Simulation summary

When orthorhombic Ag2ZnAlF7 (Imma) is calculated with r2SCAN, the average partial charge on silver by Bader partitioning is 0.81 e, the average partial charge on zinc by Bader partitioning is 1.54 e, the average partial charge on aluminum by Bader partitioning is 2.64 e and the average partial charge on fluorine by Bader partitioning is -0.83 e.

We ran r2SCAN on rhombohedral Sr3Ag7In2 (R-3m) and found that its average partial charge on strontium by Bader partitioning is 1.33 e, its average partial charge on silver by Bader partitioning is -0.56 e and its average partial charge on indium by Bader partitioning is -0.05 e.

We ran r2SCAN on monoclinic Zr3Fe5P4 (Pm) and found that its average partial charge on zirconium by Bader partitioning is 1.56 e, its average partial charge on iron by Bader partitioning is 0.17 e and its average partial charge on phosphorus by Bader partitioning is -1.38 e.

When orthorhombic MoO3 (Pnma) is calculated with r2SCAN, the average partial charge on molybdenum by Bader partitioning is 2.87 e and the average partial charge on oxygen by Bader partitioning is -0.96 e.

We ran r2SCAN on cubic CaMg13 (Fm-3c) and found that its average partial charge on calcium by Bader partitioning is 1.41 e.

We ran r2SCAN on orthorhombic Zr2Co (Immm) and found that its average partial charge on zirconium by Bader partitioning is 0.90 e and its average partial charge on cobalt by Bader partitioning is -1.81 e.

When MgHfIrIn (P4mm) is calculated with r2SCAN, the average partial charge on magnesium by Bader partitioning is 1.58 e, the average partial charge on hafnium by Bader partitioning is 1.46 e, the average partial charge on iridium by Bader partitioning is -2.10 e and the average partial charge on indium by Bader partitioning is -0.95 e.

We ran r2SCAN on HfRh2IrB (P4/mmm) and found that its average partial charge on hafnium by Bader partitioning is 1.94 e, its average partial charge on rhodium by Bader partitioning is -0.54 e, its average partial charge on iridium by Bader partitioning is -0.92 e and its average partial charge on boron by Bader partitioning is 0.06 e.